{"compound": "Si(001)-(2×1), bare except at the reaction site", "system": "reaction AsH2* → AsH* + H* (decomposition of an adsorbed fragment; the group's H moves to a surface Si atom that is two bonds from its site, and its As atom bonds to a surface Si atom that is two bonds from its site) at the two atoms of one dimer (Si-AsH2 and Si-H), 2.36 nm² cell", "method": "rev-vdW-DF2//r2SCAN+rVV10", "remark": "r2SCAN+rVV10 missed its lab check on barriers; a bare dimer is flat rather than buckled in some state; a spin crossing wasn't calculated", "activation energy [eV]": 0.89}